Computed values

| crystal | space group | case | theory | remark | a$_{iso}$(¹⁷O) [MHz] | uniaxial hyperfine constant b of the oxygen-17 nucleus (A∥ = a + 2b) [MHz] | ¹⁷O NQCC [MHz] | atomic spin population (Voronoi partitioning) [electrons] |
|---|---|---|---|---|---|---|---|---|
| HfO2 | Pca21 | F on O's site next to Ti on Hf's site, charge 0, spin 1/2, on the O site with 3 Hf at a mean 2.10 Å, about C1 symmetry, nucleus: O with 1 Ti at 2.09 Å and 3 Hf at 2.11 to 2.22 Å, 2.09 Å from the atom with the most spin | DD-PBE0 on HSE06 geometries | the electron may be partly the host's own | 1.67 | -2.96 | -0.78 | 0.020 |